DFT results

DFT-r2SCAN run on tetragonal Sr2MnPt7P3 (space group I-4m2) finished: N(E_F) = 0.34 per eV per atom
DFT-r2SCAN run on tetragonal Mo2CuAl5 (space group P4/mmm) finished: N(E_F) = 0.096 per eV per atom